r2SCAN+rVV10 run on fluorinated bixbyite Y2O3(111), with 3.1 F per nm², ligand transfer F* + SiHCl(CH3)2 → Cl* + SiHF(CH3)2, which hands Cl to a top Y atom (originally bonded to 3 O and 3 F), 1.94 nm² cell finished: d_Cl-Y (new bond, product) = 2.78 Å